Calculated properties

The ligand transfer O* + Hhfac → O-H* + hfac*, which hands hfac to a top Ti atom (originally bonded to 5 O) on clean (101) surface of anatase TiO$_2$ (1.55 nm² cell) was studied in r2SCAN+rVV10, where its r(O–Ti) for the newly formed bond, product equals 2.07 Å and its r(H–O) for the newly formed bond, product equals 1.00 Å.